Simulation summary

With HSE06, we obtain for a silicon dangling bond back-bonded to three N atoms with an S atom added, near the interface of Si3N4 on the polar faces of GaN (1.0 Å deep in a-Si3N4 on N-face GaN (000-1), interface 2) (remark: one site in one model; shallow levels aren't counted; a lower structure may be missing; the passivant also bonds to other atoms; its rebonding leaves an atom further out short of a bond) a stable charge with the Fermi level at the VBM of GaN of 1 e and a stable charge with the Fermi level at the CBM of GaN of -1 e. Calculations on the oxygen vacancy with an added fluorine atom near the interface of SiO2 deposited on GaN(1-100) (0.7 Å from interface 1 on the amorphous SiO2 side) with TASK (remark: one site in one model; shallow levels aren't counted) yield a stable charge with the Fermi level at the VBM of GaN of 1 e and a stable charge with the Fermi level at the CBM of GaN of -1 e.